[OFR2] MnRu [P4/mmm]: net magnetic moment μ = 0.00 μB per atom